## ClISn (space group Pnma), +0.5% axial strain in the [010] direction
r²SCAN+rVV10 results
volume per atom: 31.6 A^3/atom

## Mg2Cd2TeSe3 (space group Cm)
HSE06 hybrid DFT results
volume per atom: 29.2 A^3/atom

## Cl6CsFeMn (space group P-31c)
DFT (PBEsol) results
remark: not the ground state
volume per atom: 29.5 A^3/atom

## Cd8S3SeTe4 (space group Pm), pressure: 1 GPa
Stillinger-Weber (force field) results
volume per atom: 28.9 A^3/atom